## intermetallic Ni₂PdSn₄ [P1]
MACE-MPA-0 (machine-learned potential) results
shear modulus (Hill average): 38.84 GPa
Young's modulus (Hill average): 102.5 GPa
highest zone-centre vibration of the computed cell: 209.1 cm⁻¹
energy of mixing from Ni3Sn4 and Pd3Sn4 in the C2/m structure: 11.04 meV/atom
Poisson's ratio (Hill average): 0.320
longitudinal speed of sound in a polycrystal: 4.132 km/s

## Mg₃Zn₃S₄Se₂ [Cm], As-on-Se substitution (next to 2 Mg and 2 Zn), sublattice concentration 1/6
r2SCAN+D3(BJ) results
theoretical widest gap near the Fermi level: 1.456 eV
theoretical gap between filled and empty levels: 0.812 eV

## RbMgP (rubidium magnesium phosphide) [P4/nmm]
DFT-HSE06 results
volume: 26.8 Å³ per atom

## (010)-oriented Sc₂SbBi surface [Pbcm], 7.2 Å thin film
r2SCAN+SOC results
electron affinity: 4.59 eV

## intermetallic Sr₃ScIn₁₂ [P4/mmm], neutral Sr-site vacancy (site 1 of 2), 32 atoms per supercell
r2SCAN+D3(BJ)-ATM results
density of states within about 0.4 eV of the Fermi level: 0.482 states/eV per atom

## MgW4Ir5 [P4/mmm]
HISS results
theoretical band gap: 0.00 eV

## Heusler TiCu₂Al, Ag-on-Al substitution, sublattice concentration 1/8
DFT-HSE06 results
density of states within about 0.4 eV of the Fermi level: 0.284 states/eV per atom

## (010)-oriented double perovskite La₂NiTiO₆ surface, 8.3 Å thin film
MACE-MPA-0+D3(BJ) (machine-learned potential) results
surface energy: 1.37 J/m²

## Sr₃Cu₂O₅ (strontium copper oxide) [Immm]
DFT-PBEsol results
density of states within about 0.2 eV of the Fermi level: 0.230 states/eV per atom
shear modulus (Hill average): 62.70 GPa
Young's modulus (Hill average): 158.7 GPa
Poisson's ratio (Hill average): 0.266
longitudinal speed of sound in a polycrystal: 5.867 km/s
transverse speed of sound in a polycrystal: 3.315 km/s

## ZrPd₂Si₂ (zirconium palladium silicide) [I4/mmm], As-on-Si substitution, sublattice concentration 1/10
DFT-HSE06 results
substitution energy: 0.47 eV

## AgInSSe [I212121], Hg substituting for In, 1 in 8
DFT-HSE06 results
theoretical widest gap near the Fermi level: 1.097 eV
theoretical gap between filled and empty levels: 0.000 eV

## (010)-oriented intermetallic SrCa₅Zn₆ surface [Cmmm], 7.8 Å thin film
r2SCAN+SOC results
remark: doubtful: it includes the strain energy of another functional's geometry
surface energy: 0.77 J/m²